## rock-salt YBi, structure optimized with r2SCAN
HSE06 + Boltzmann transport with a constant mean free path results
remark: not checked against measurements; without dispersion, so weakly bound layers or chains may lie too far apart
Δρ_⊥/ρ_0 (orbital, averaged over three axes, Bλ = 100 T·nm): 1.9 %
Δρ_⊥/ρ_0 (orbital, averaged over three axes, Bλ = 1000 T·nm): 110 %
relative resistivity change from orbital motion in a longitudinal magnetic field, averaged over three axes at Bℓ = 100 T nm: 0.12 %
relative resistivity change from orbital motion in a longitudinal magnetic field, averaged over three axes at Bℓ = 1000 T nm: 1.6 %

## LuPt₂B [No. 180], structure optimized with r2SCAN
PBEsol + Boltzmann transport with a constant mean free path results
remark: not checked against measurements
Δρ_⊥/ρ_0 (orbital, averaged over three axes, Bλ = 100 T·nm): 2.7 %
Δρ_⊥/ρ_0 (orbital, averaged over three axes, Bλ = 1000 T·nm): 100 %
relative resistivity change from orbital motion in a longitudinal magnetic field, averaged over three axes at Bℓ = 100 T nm: 0.95 %
relative resistivity change from orbital motion in a longitudinal magnetic field, averaged over three axes at Bℓ = 1000 T nm: 17 %